DFT results

Crystal; Symmetry; System; Theory; Remark; Result
cubic Al₃Sc; Pm3̄m; V_Al at the (111) APB, R = 1/2[11̄0]; RPBE on rescaled r2SCAN geometries (VASP); not checked against measurements; "E_seg at the site nearest the fault plane, negative for binding 0.293 eV; E_seg at the most stable site near the fault, negative for binding -0.233 eV"
glassy In₂O₃; -; "O atom (bonded to 3 In; 2.88 Å from the defect) at interstitial H (charge -1; as a hydroxyl; nearest metals In at 2.6 Å, In at 2.7 Å, In at 2.8 Å, In at 2.8 Å and In at 3.1 Å)"; HSE06 on r2SCAN geometries; "such values missed their lab check; a learned potential made the glass; it may ionize in a larger cell; metals trap two of the electrons, and in HSE06 such forms are almost never as stable as charge +1; includes a lasting rearrangement of the glass"; ¹⁷O C_Q 5.66 MHz
dipolar dissociation (DD) channel e⁻ + TaCl₄ → Cl⁻ + [TaCl₃]⁺ + e⁻ (gas phase); -; -; ωB97M-V//ωB97X-D3(BJ); not checked against measurements; 0 K thermochemical limit for the reaction 8.38 eV
a-In–Ga–Zn–O with cation ratio In:Ga:Zn = 2:3:1; -; "In atom (neighbours O at 2.12, 2.14, 2.23 and 2.36 Å; H at 2.03 Å; nearest metal Ga at 2.90 Å; 1.84 Å from the defect) at an O vacancy holding one H (charge 0; as H on metal; the missing O was bonded to 1 In and 2 Ga; nearest metals In at 1.8 Å, Ga at 1.9 Å, Ga at 2.4 Å, Zn at 2.8 Å and In at 3.0 Å)"; HSE06 on r2SCAN geometries; "a learned potential made the glass; this form is never the stable one in HSE06"; "Ns↑ − Ns↓ in the atom's PAW sphere 0.040 electrons; l = 1 projected spin population in the atom's PAW augmentation sphere 0.028 electrons; atomic d spin population ρd within the PAW radius 0.011 electrons"